First-principles data

Formula, Symmetry, Theory, Lowest ω_opt(Γ) (< 0 if imaginary) [cm^-1]
WSi3C4, P3m1, GFN1-xTB (tight binding), 82.01